Calculated properties

Crystal  Symmetry  Case  Method  Specific surface energy [J m⁻²]
NiPdAl<sub>2</sub>  P4/mmm, #123  (102) surface plane, no spin  r²SCAN  1.5
UHf<sub>3</sub>N<sub>4</sub>  R-3m, #166  (01-18) surface plane  r²SCAN  1.7